First-principles data

PBEsol gives the point defect Ge_{Al} in cubic RuCoAl₂ in Fm3̄m, #225 (substitution level 1/16) (remark: doubtful) a near-Fermi-level density of states (DOS, window half-width ≈ 0.4 eV) of 0.434 states/eV per atom.
PW91 predicts that triclinic MgLa₆In in P1, #1 has a V/N of 33.9 A^3/atom.
SevenNet-0 (machine-learned potential) gives RuNi in R-3m a formation energy from the elements of 0.17 eV per atom.
r²SCAN gives neutral vanadium on the molybdenum site in orthorhombic VMoB₄ in Pmmm, #47 (24-atom cell, chemical potentials of the pure elements) (remark: doubtful: it includes the strain energy of another functional's geometry) a formation energy of -1.62 eV.
r²SCAN predicts that the point defect Sn_{Ge} (site 2 of 2) in monoclinic GeSi₄ in Cm, #8 (substitution level 1/6) has a ΔE_sub of 0.60 eV.
PET-OMat-S (machine-learned potential) predicts that the point defect V_{N} (q = 0) (next to 6 Sc) in cubic Sc₃TiN₄ in Pm3̄m, #221 (32-atom cell, chemical potentials of the pure elements) has a formation energy of 3.69 eV.
PBEsol predicts that the (112̄0) surface of trigonal In₃PAs₂ in P3m1, #156 (thickness t = 4.3 Å) has a CBM depth below vacuum of 3.60 eV.
PBE predicts that the (1 1 0) surface of cubic TaWMo₂ in Fm3̄m, #225 (thickness t = 9.1 Å) has a γ_surf of 2.90 J m⁻².